{"compound": "Zr2TiGeO8", "space_group": "C2/m", "system": "neutral Zr vacancy, 36-atom cell, from the pure elements", "method": "PBEsol", "formation energy [eV]": 15.58}
{"compound": "ordered Ba0.5Sr0.5TlI3", "space_group": "R3", "system": "neutral Sr-on-Tl antisite defect (site 2 of 2), 30-atom simulation cell, with respect to the elemental phases", "method": "r2SCAN", "formation energy [eV]": -1.28}